TiHfTaNbO8 in P-1 by PBE → mean atomic volume 12 Å³ per atom
PtNi2CuAl6 in P3m1, (11-20) surface, 6.1 Å film by r²SCAN → surface energy σ 1.6 J m⁻²